At the r²SCAN level, an extra Ir atom in borophosphosilicate glass with three B and two P to 14 Si (charge 0, mean over cells) (remark: the glass is a bond-switching model) shows a Bader atomic charge of Ir at the TS of the hop of -0.10 e, a saddle-point net spin moment for migration of 1 μ_B, a first-neighbor distance of Ir at the saddle point for migration of 2.01 Å and a network deformation energy of the glass in the activated state of the diffusion hop of 4.50 eV.